Computed values

m-HfO2, vacancy–In defect pair (V(O)–In(Hf)), charge +1, on the O site with 3 Hf at 2.04 to 2.14 Å, atom: Hf with 6 O at 2.02 to 2.15 Å, 2.3 Å from the defect | DFT (r2SCAN) | Bader charge of Hf (ground state): 2.61 e | change in the Bader charge of Hf (from the perfect crystal): -0.04 e